First-principles data

Formula  System  Theory  Remark  Result
P21/c ZrO₂ with 6.25% of the cations replaced by Ba, charge-balanced by O vacancies at 3.12% site concentration  clamped to the polar phase's (111) plane at -2% biaxial strain, in its own lowest orientation, one quasi-random Zr30Ba2O62 cell  r2SCAN meta-GGA  not checked against measurements  mean static permittivity (at fixed strain) 21.8; static permittivity normal to the film (at fixed strain, with its long axis at about 55° to the film's normal, its twofold axis at about 55° to the film's normal and the normal within its acute angle) 21.8; mean optical permittivity 4.80; lowest principal static permittivity (at fixed strain) 17.2; middle principal static permittivity (at fixed strain) 22.4; highest principal static permittivity (at fixed strain) 25.7
Hf₀.₅Zr₀.₅O₂ with the monoclinic P21/c structure, N incorporated on 6.25% of anion sites, O-site vacancies (3.12%) providing charge compensation  stress-free, one quasi-random Hf16Zr16O58N4 cell  r2SCAN meta-GGA  -  mean static permittivity (at fixed strain) 18.6; lowest principal static permittivity (at fixed strain) 16.2; middle principal static permittivity (at fixed strain) 19.6; highest principal static permittivity (at fixed strain) 19.9
P42/nmc tetragonal ZrO₂, Er on 6.25% of cation sites, compensating O vacancies on 1.56% of O sites  stress-free, one quasi-random Zr30Er2O63 cell  r2SCAN meta-GGA  the same calculation in r2SCAN+rVV10 missed its lab check  mean static permittivity (at fixed strain) 46.6; lowest principal static permittivity (at fixed strain) 20.5; middle principal static permittivity (at fixed strain) 57.8; highest principal static permittivity (at fixed strain) 61.3
monoclinic (P21/c) HfO2 with Sc on 6.25% of the cation sites and F on 3.12% of the anion sites  stress-free, one quasi-random Hf30Sc2O62F2 cell  HSE06 hybrid DFT  -  mean static permittivity (at fixed strain) 16.6; lowest principal static permittivity (at fixed strain) 14.2; middle principal static permittivity (at fixed strain) 17.2; highest principal static permittivity (at fixed strain) 18.5
tetragonal P42/nmc HfO₂ with Sc and P substituting 9.38% and 9.38% of the cations, respectively  stress-free, one quasi-random Hf26Sc3P3O64 cell  GGA-PBEsol  the same calculation in r2SCAN+rVV10 missed its lab check; the tetragonal cell is distorted, and is tetragonal only on average; the cell is held, and may deform if free  mean static permittivity (at fixed strain) 34.7; lowest principal static permittivity (at fixed strain) 23.4; middle principal static permittivity (at fixed strain) 33.3; highest principal static permittivity (at fixed strain) 47.5
SrTiO₃ (perovskite, 8 f.u. cell, 2 La in place of Sr, 2 Al in place of Ti)  one quasi-random cell, stress-free, space group Amm2, pseudocubic axes a ≤ b ≤ c, single domain at 0 K and fixed strain  DFT-LDA  the same calculation in r2SCAN+rVV10 missed its lab check; functionals disagree on whether it's polar; omits the quantum motion that keeps real SrTiO3 non-polar  mean static permittivity 121; static permittivity along a 186; static permittivity along b 89.1; static permittivity along c 89.1
(La, Nb) co-doped monoclinic HfO₂ (P21/c) with 3.12% La and 3.12% Nb on the cation sites  stress-free, one quasi-random Hf30LaNbO64 cell  GGA-PBEsol  -  mean static permittivity (at fixed strain) 19.1; lowest principal static permittivity (at fixed strain) 15.5; middle principal static permittivity (at fixed strain) 19.9; highest principal static permittivity (at fixed strain) 22.0
Ti-site co-substituted SrTiO₃ perovskite (1 Al + 1 Nb, 8-f.u. cell)  lowest arrangement found, stress-free, space group Pm, pseudocubic axes a ≤ b ≤ c, single domain at 0 K and fixed strain  GGA-PBEsol  the same calculation in r2SCAN+rVV10 missed its lab check; a very soft mode makes the permittivity uncertain along one axis; functionals disagree over twofold along one direction; the cell is polar, so this may be a frozen ferroelectric's response; omits the quantum motion that keeps real SrTiO3 non-polar  mean static permittivity 233; static permittivity along a 110; static permittivity along b 111; static permittivity along c 479
m-Hf₀.₇₅Zr₀.₂₅O₂ (space group P21/c) with uncompensated oxygen vacancies at 3.12% of oxygen sites  stress-free, one quasi-random Hf24Zr8O62 cell  r2SCAN+rVV10  not checked against measurements  mean static permittivity (at fixed strain) 18.1; mean optical permittivity 5.04; lowest principal static permittivity (at fixed strain) 14.9; middle principal static permittivity (at fixed strain) 18.7; highest principal static permittivity (at fixed strain) 20.7
Hf₀.₅Zr₀.₅O₂ in the polar orthorhombic phase (space group Pca2_1, No. 29) with uncompensated V_O on 3.12% of O sites  (111) film at -2% biaxial strain, one quasi-random Hf16Zr16O62 cell  r2SCAN meta-GGA  not checked against measurements  mean static permittivity (at fixed strain) 22.4; static permittivity normal to the film (at fixed strain) 23.7; mean optical permittivity 5.28; static permittivity along the long axis a (at fixed strain) 19.7; static permittivity along b (at fixed strain) 23.8; static permittivity along the polar axis c (at fixed strain) 23.6
tetragonal (P42/nmc) HfO2 with La on 12.5% of the cation sites and compensating vacancies on 3.12% of the O sites  clamped to the polar phase's (001) plane at -2% biaxial strain, in its own lowest orientation, one quasi-random Hf28La4O62 cell  GGA-PBEsol  the same calculation in r2SCAN+rVV10 missed its lab check; the tetragonal cell is distorted, and is tetragonal only on average  mean static permittivity (at fixed strain) 30.2; static permittivity normal to the film (at fixed strain, with its fourfold axis along the film's normal) 24.0; lowest principal static permittivity (at fixed strain) 22.8; middle principal static permittivity (at fixed strain) 27.0; highest principal static permittivity (at fixed strain) 40.8
B1 MgO with 8 substitutional Sr on the Mg sublattice per 16-formula-unit supercell  one quasi-random cell, stress-free, space group P1, pseudocubic axes a ≤ b ≤ c, single domain at 0 K and fixed strain  r2SCAN+rVV10 with PBEsol's Born charges and ε∞  this method missed its lab check; r2SCAN+rVV10 misses the rise in permittivity seen in real (Be,Mg)O films  mean static permittivity 13.6; static permittivity along a 12.7; static permittivity along b 14.8; static permittivity along c 13.1